formula; system; theory; remark; log10 θ_eq of the intact molecule at 250 °C, neglecting reactions
Cu2O(100) with 5.6 bridging OH per nm² (a model of copper's native oxide); "H2 adsorbed on a full inhibitor layer of acetylacetone (enol) (bound by Hacac + OH* → C5H7O2* + H2O; 2.8 per nm²), 1.43 nm² cell, gas at 10 Pa"; transition-state theory on optB88-vdW//r²SCAN+rVV10; r2SCAN+rVV10 missed its lab check on layers' densities and losses; -7.2
a-Si3N4 surface bearing 4.3 NH2 groups and 4.3 NH groups per nm²; butanethiol adsorbed, at a gas pressure of 10 Pa, in a 1.16 nm² simulation cell; transition-state theory on rev-vdW-DF2//r²SCAN+rVV10; "not checked against measurements; one patch of a glass that a learned potential made; the slab has a lower form"; -7.1